Calculations on AuSb2S2 (P2_1/m, no. 11) with rVV10 (remark: without LO-TO splitting) yield a top zone-centre optical mode of 264 cm^-1.
With HSE03, we obtain for the Si_Ge defect in Sc4Ge2Sb (I-42d, no. 122) (substituted fraction x = 1/8) a density of states within about 0.4 eV of the Fermi energy of 0.679 states/eV per atom.